crystal & case & method & remark & result \\
\hline
SiH3Cl(ad) → SiH2Cl(ad) + H(ad) on Ni/Si-terminated NiSi(111) precovered with CH2CHCH2 at 1.7 × 10¹⁴ cm⁻² & lateral cell area: 1.16 nm² & rev-vdW-DF2 & the barrier may be too low, as DFT didn't follow the whole path & silicon-hydrogen distance in the activated complex (bond being broken) 2.04 Å; magnitude of the imaginary vibrational wavenumber at the saddle point, slab kept rigid 212 cm^-1; q_Bader(ads) at the TS -0.15 e; ΔZPE‡ (forward) -0.03 eV \\
reaction H2* + Br* → HBr* + H* on Si-terminated ZrSi2(021) (axes c < a < b) & - & RPBE//rev-vdW-DF2 & not checked against measurements & surface reaction energy ΔE, each adsorbate in its own cell 0.96 eV \\
F at a subsurface interstitial site of the Si-terminated hexagonal-phase MoSi2(10-11) surface & F coverage 9.8 atoms/nm² (7 per cell), most weakly bound atom at its most stable site 2.15–4.3 Å below the surface, the rest staying adsorbed & r2SCAN+rVV10 on rescaled rev-vdW-DF2 geometries & the same calculation in rev-vdW-DF2 missed its lab check on pure metals; metastable, as a structure with a displaced host atom lies lower; reference state: metastable, as a structure with a displaced host atom lies lower & energy relative to adsorbed F 4.67 eV \\
indium gallium oxide (amorphous, 1 In per 2 Ga) & In atom (bonded to 4 O; to 5 O without the defect; 3.68 Å from the defect) at an O vacancy (charge 0; the missing O was bonded to 3 Ga; nearest metals Ga at 1.4 Å, Ga at 1.6 Å, Ga at 2.3 Å, In at 3.2 Å and In at 3.7 Å) & r2SCAN & such values missed their lab check, which had only other elements; a learned potential made the glass; includes a lasting rearrangement of the glass & ¹¹⁵In quadrupole coupling C_Q (eQV_zz/h) -350 MHz; quadrupolar asymmetry parameter ηQ 0.70 \\
a shorted capacitor of polar (Pca21) ZrO2 (001) between Ti-ended TiN(111) electrodes & 8 cation planes thick, rock-salt TiN strained to fit the film, abrupt single-domain model, polarization counted from cubic fluorite, with 1/2 H added for each outermost cation at its top interface, polarized toward the top interface & RPBE on r2SCAN+rVV10 geometries & not checked against measurements; includes any change in the interface's reconstruction & ΔE relative to the stoichiometric interface, H2 reference at 0 K, uncorrected -0.65 eV per H added \\
initially unpassivated rhodium (100) surface with hydrogen adsorbed to an areal density of 10.5 atoms/nm² & A = 1.15 nm² per surface cell & RPBE//r2SCAN+rVV10 & r2SCAN+rVV10 missed its lab check on level shifts; r2SCAN+rVV10's magnetism here may be an artefact & work function (WF) 5.36 eV; shift in work function (ΔΦ) caused by the surface modification 0.44 eV \\
fcc Au & Mg–vacancy pair (V_Au–Mg_Au), lowest-energy structure on the migration pathway & RPBE & a rival form or path lies close; the same calculation in PBEsol missed its lab check & lowest principal value of the force dipole tensor (positive when it dilates the crystal) -6.3 eV; median of the three elastic dipole tensor eigenvalues (positive when the crystal tends to expand) -6.2 eV; largest principal value of the elastic dipole tensor (positive for lattice expansion) -6.2 eV \\
entrance-channel complex for gas-phase formation of Al(GeH3)(CH3)2 from AlH(CH3)2 and GeH2 by insertion & singlet spin state & r2SCAN-D4//ωB97X-D3(BJ) & not checked against measurements & H(298 K) − ΣH(free reactants, 298 K) -139.4 kJ/mol \\